| crystal | symmetry | functional | N(EF) [per eV per atom] |
|---|---|---|---|
| LiTl3Mn2Br9 | P-3m1 | r²SCAN+U+rVV10 | 0.12 |
| Sr2Zn2Bi3 | C2/m | r²SCAN+rVV10 | 0.034 |
| Pd3Te2 | Ibam | DFT-r2SCAN | 0.59 |
| Mg3Ag5Sn | P63/mcm | DFT-r2SCAN | 0.24 |
| SrRuB | P4/nmm | r²SCAN+rVV10 | 0.58 |
| La2AgZn3In4 | P-4m2 | DFT-r2SCAN | 0.34 |
| Sc4Au5Al | P4/mmm | DFT-r2SCAN | 0.58 |
| Ti4FeCo5 | P4/mmm | DFT-r2SCAN | 0.47 |
| Ti6TaFe5 | Immm | DFT-r2SCAN | 0.80 |
| MgPd6Pt2 | P42/mnm | DFT-r2SCAN | 1.10 |
| RhS2Br12 | R-3m | r²SCAN+rVV10 | 0.58 |
| In8SbAs7 | F-43m | r²SCAN+rVV10 | 0.002 |
| YNi2Si | P63/mmc | DFT-r2SCAN | 0.59 |
| YScZn2Sn2 | P63/mmc | DFT-r2SCAN | 0.18 |
| Sc2MgPt2 | P4/mbm | DFT-r2SCAN | 0.78 |
| BaPtZn2Ge | I4mm | DFT-r2SCAN | 0.38 |
| HfNbC | Pmn21 | DFT-r2SCAN | 0.35 |
| LaRhPtIn | P-6m2 | DFT-r2SCAN | 0.50 |
| Sc4InGa3 | Pmm2 | DFT-r2SCAN | 0.73 |
| Ba3Ga8 | Immm | DFT-r2SCAN | 0.37 |
| Ti2CoNiPt2Zn2 | P-4m2 | DFT-r2SCAN | 0.49 |
| LaYMg | I4mm | DFT-r2SCAN | 0.86 |
| ScNiRuZn | Pmmm | DFT-r2SCAN | 0.44 |
| Sc4CoRh2Zn | R-3m | DFT-r2SCAN | 0.39 |
| Mn5In3O12 | P1 | r²SCAN+U | 0.13 |
| Ca2Pd4AlSn3 | P-4m2 | DFT-r2SCAN | 0.51 |
| NbV4Ru5 | P4/mmm | DFT-r2SCAN | 0.85 |
| Hf2Ge | I4/mcm | DFT-r2SCAN | 0.37 |
| BaSr2GeO | P4/mmm | r²SCAN+rVV10 | 0.015 |
| ScMg2Sn3 | Cmmm | DFT-r2SCAN | 0.43 |
| Sr3RhAu | P21/c | DFT-r2SCAN | 0.40 |
| Ir2Cu3Zn4 | C2/m | DFT-r2SCAN | 0.33 |